According to r2SCAN, Ti5Al2C2N in R-3m has a G of 132 GPa and an E-modulus of 313 GPa.
According to r2SCAN+rVV10, Tl2SbSe in P4/mmm, no. 123 has a D_calc of 9.06 g/cm3, a decomposition energy (negative if stable) of 202 meV/atom, an E_coh per atom of 2.67 eV per atom and a density of states at the Fermi level of 0.38 per eV per atom.
According to r2SCAN, the (10-2) surface of Gd4O4(BO3)Cl in P21/c has an IP of 6.13 eV.
According to the study of a defect (r2SCAN, against HSE06's band edges), substitutional rhodium on the gallium site in gallium tantalate in Pnc2, no. 30 has an E_form (mid-gap Fermi level, growth conditions favoring the defect) of 0.31 eV.
According to r2SCAN, Mo16Ru48O in P3m1 (no spin) has a D_calc of 11.73 g/cm3, an E_coh per atom of 6.01 eV per atom and a density of states at the Fermi level of 0.898 per eV per atom.
According to r2SCAN+D4, 1T-silicon ditelluride has a magnetization M of 0.00 μB/atom.
At the r2SCAN level, a carbon interstitial in WC-type tantalum mononitride shows a binding energy of an extra carbon atom to the host lattice of -6.03 eV, a change in cell volume induced by one extra carbon atom of 9.9 Å^3 and a change in total cell magnetisation on addition of one carbon atom of 0.00 Bohr magnetons.
At the r2SCAN+rVV10 level, a (201)-oriented surface of cyclooctasulfur monoxide in Pca21, no. 29 shows a specific surface energy of 0.15 J/m2.
At the r2SCAN level, the titanium silicide Ti3Si2 in P4/mbm, no. 127 shows an elongation of the Wulff polyhedron of 1, an equilibrium crystal shape (ECS) flatness of 1.04, an average surface energy γ_avg of the Wulff particle of 2.207 J/m2, a formation energy E_f of 5 nm NPs of -0.534 eV per atom and a Wadell sphericity of the Wulff polyhedron of 0.96.
At the r2SCAN level, In32As32F in R3m (no spin) shows a volume of 23.2 Å³ per atom.
At the r2SCAN level, a (10-12)-oriented surface of Ti2CSb in P63/mmc, no. 194 shows an electron work function of 3.55 eV.
According to r2SCAN, Ru4Rh3 in P-3m1 has a magnetization M of 0.00 μB/atom.
According to HSE06, ZrGe2O6 in P42/mnm has a calculated smallest direct gap of 4.45 eV.
According to r2SCAN, a (001)-oriented surface of intermetallic V2Pd3 in I4/mmm, no. 139 has an electron work function of 4.33 eV.
According to r2SCAN, the lanthanum palladium aluminum germanide La2PdAl4Ge2 in I4/mmm, no. 139 has a G of 55 GPa and an E-modulus of 134 GPa.
According to a hydrogen-like model (on r2SCAN+rVV10's band mass), a gold interstitial in mercury cadmium selenide HgCdSe2 in P-4m2, no. 115 (remark: a hydrogen-like estimate) has a depth of the donor charge transition level from the CBM of 0.00 eV and a depth of the defect's deepest level from the nearer band edge of 0.00 eV.
According to r2SCAN+rVV10, a (131)-oriented surface of Ti4SiC2 in Cmcm, no. 63 has a specific surface energy of 2.53 J/m2.
According to the study of adsorption in HSE06+D4 (starting from r2SCAN's structures), the (001) surface of CsRh2P2 in I4/mmm has a hydrogen adsorption energy E_ads at the HSE06-D4 level of 0.45 eV, a ΔE_ads(CO) at the HSE06-D4 level of -0.49 eV and an E_ads(H) − E_ads(CO) (HSE06+D4) of 0.95 eV.
According to r2SCAN, GaCu2BS4 in I-4, no. 82 has a D_calc of 4.29 g/cm3, a decomposition energy (negative if stable) of 9 meV/atom and an E_coh per atom of 4.15 eV per atom.
At the r2SCANh level, In31SnN32 in Pm-3m shows a magnetization M of 0.00 μB/atom.
According to r2SCAN+rVV10, the magnesium mercury telluride MgHgTe2 in I-42d, no. 122 (elements: metals) has a lowest antisite pair formation energy of -0.03 eV.
At the r2SCANh level, Sr2Zr7O16 in R-3 shows a calculated smallest direct gap of 5.65 eV, a D_calc of 5.61 g/cm3 and a decomposition energy (negative if stable) of -6 meV/atom.
According to r2SCAN, Ir2AlGe2 in P-3m1 has a volume of 15.8 Å³ per atom.
According to HSE06, the copper mercury indium selenide CuHg2InSe4 in I-42m, no. 121 has a calculated smallest direct gap of 0.29 eV, a calculated E_g (with SOC) of 0.19 eV, a D_calc of 6.86 g/cm3 and a decomposition energy (negative if stable) of 4 meV/atom.
According to r2SCAN+U+rVV10, Mn2As3O6Cl in P2/c, no. 13 has a G of 15 GPa and an E-modulus of 39 GPa.
According to r2SCAN+rVV10, GaAlTe3 in Cc has a G of 20 GPa and an E-modulus of 49 GPa.
According to r2SCAN, the (011) surface of Zr3Mn4Si4 in Immm has a specific surface energy of 1.96 J/m2.
At the r2SCAN+rVV10 level, a (100)-oriented surface of c-boron phosphide (remark: may be polar) shows a specific surface energy of 2.64 J/m2.
At the r2SCAN+rVV10 level, Cd2ZnTe2Se in Cc (remark: no self-trapped carrier was found) shows a STH binding energy of 0.00 eV.
According to r2SCAN+rVV10, BaPm2F8 in C2/m has a D_calc of 5.93 g/cm3.
According to r2SCAN, intermetallic Ca3Co4Ga4 in I-43m, no. 217 has a maximum magnetic moment on an individual atom of 1.37 Bohr magnetons, a spontaneous magnetization of 0.00 T, an absolute value of the spin polarization at E_F of 0.00 % and an energetic preference for ferromagnetism over the lowest-lying alternative ordering of -57 meV per magnetic atom.
At the r2SCAN level, Mg2Ag5Cd5 in C2/m shows an enthalpy of formation of -0.10 eV per atom.